Computed values

| compound | symmetry | functional | result |
|---|---|---|---|
| C15H24CrN3 | R3 | r2SCAN+rVV10 | magnetic moment at the Cr site 2.32 Bohr magnetons |
| Yb$_2$CoH$_5$ | I4mm, #107 | DFT (r2SCAN) | magnetic moment at the Yb site -0.15 Bohr magnetons; magnetic moment at the Co site 0.32 Bohr magnetons |
| CoRhIr$_2$ | I4/mmm, #139 | DFT (r2SCAN) | magnetic moment at the Co site 2.12 Bohr magnetons; magnetic moment at the Rh site 0.05 Bohr magnetons; magnetic moment at the Ir site 0.30 Bohr magnetons |
| MnCoRhSi | F-43m | DFT (r2SCAN) | magnetic moment at the Mn site 3.46 Bohr magnetons; magnetic moment at the Co site 1.36 Bohr magnetons; magnetic moment at the Rh site 0.35 Bohr magnetons; magnetic moment at the Si site -0.05 Bohr magnetons |
| Na$_6$CoF$_8$ | Fm$\bar{3}$m, #225 | r2SCAN+U | magnetic moment at the Co site 2.64 Bohr magnetons |
| RaGd$_2$F$_8$ | C2/m, #12 | DFT (r2SCAN) | magnetic moment at the Gd site 6.87 Bohr magnetons |
| Mn$_3$Fe$_9$Co | P1, #1 | DFT (r2SCAN) | magnetic moment at the Co site 2.00 Bohr magnetons |
| La$_6$GaSb$_2$ | P$\bar{6}$2m, #189 | r2SCAN+rVV10 | magnetic moment at the Ga site -0.10 Bohr magnetons |